Computed values

| formula | system | theory | remark | result |
|---|---|---|---|---|
| O vacancy in the near-interface region of crystalline monoclinic HfO2(001) on amorphous SiO2 | 3.4 Å into the monoclinic HfO2 from interface 1, at a site bonded to 3 Hf, Fermi level at the VBM of monoclinic HfO2, against O2 molecules | DFT-HSE06 | one site in one model; the defect moves or rebonds away from this site; not checked against measurements | ΔHf (q = +2) -2.37 eV |
| In-Ga-Zn oxide (amorphous, 2:1:3 metal atomic ratio) | O atom (bonded to 2 In and 1 Ga; 3.33 Å from the defect) at interstitial H (charge -1; as H on metal; nearest metals Zn at 1.6 Å, Zn at 1.9 Å, Zn at 2.8 Å, Zn at 3.0 Å and In at 3.1 Å) | HSE06 on r2SCAN geometries | such values missed their lab check; a learned potential made the glass; the structure isn't a minimum in HSE06; usually not the lowest form at this charge | C_Q(¹⁷O) 5.18 MHz |
| replacement of H2O in [MoCl4(H2O)2] by Cl⁻ to form [MoCl5(H2O)]⁻ in aqueous solution | - | ωB97M-V/SMD//B3LYP-D4 with no outer waters | this method missed its lab check; the method's mean absolute error on like measurements is 8.1 log units | common logarithm of the equilibrium binding constant at 25 °C 7.6; ΔG° of reaction at 25 °C -43.1 kJ/mol |
| amorphous SiO2 with a surface Si-CH3 density of 4.1 nm⁻² | C atom (in a molecule with no bond to the surface; bonded to 2 H, C and P) of intact adsorbed BuPO3H2, adsorbed at a surface density of 0.69 × 10¹⁴ per cm² | r2SCAN ΔSCF on r2SCAN+rVV10 geometries | its lab check passed, but had no case like this; one small patch, and a learned potential made the glass | BE(C 1s) relative to E_vac of the surface prior to adsorption (single-line experimental calibration) 289.77 eV |
| wurtzite ZnO with Mg on 66.7% of the cation sites | (0001) film at -3% biaxial strain, one quasi-random Mg32Zn16O48 cell, uniform polarization reversal through the layered hexagonal structure | HSE06 on r2SCAN+rVV10 geometries | not checked against measurements | switching barrier Eb 265.9 meV per formula unit |
| reactant complex of the gas-phase abstraction Ir(acac)(cod) + H → Ir(CH3C(O)CHC(CH2)O)(cod) + H2 | doublet; acac: acetylacetonate, cod: 1,5-cyclooctadiene | ωB97X-D3(BJ) | - | r(C–H) of the scissile bond 1.10 Å; Mayer bond order of the reaction's scissile C–H bond 0.95; H–H distance (bond formed in the reaction) 4.44 Å; H–H Mayer bond order (bond formed in the reaction) 0.00 |
| F⁻ production by DEA to gas-phase RuO3F with RuO3 as the neutral fragment | - | CCSD(T)//ωB97X-D3(BJ) | not checked against measurements; some of this molecule's thresholds have a large triples correction | Eth (thermochemical, 0 K) -0.57 eV |
| a-GaZnO (Ga:Zn = 5:1) | O atom (bonded to 2 Ga and 1 Zn; 3.93 Å from the defect) at an O vacancy (charge 0; the missing O was bonded to 3 Ga; nearest metals Ga at 1.6 Å, Ga at 1.6 Å, Ga at 2.3 Å, Ga at 3.3 Å and Ga at 3.7 Å) | LAK on r2SCAN geometries | such values missed their lab check; a learned potential made the glass; the sign means little, as η is near 1 | C_Q(¹⁷O) -5.15 MHz |